First-principles data

* CaPdO3 in P63mc, #186: MS1 calculated minimum direct band gap 2.355 eV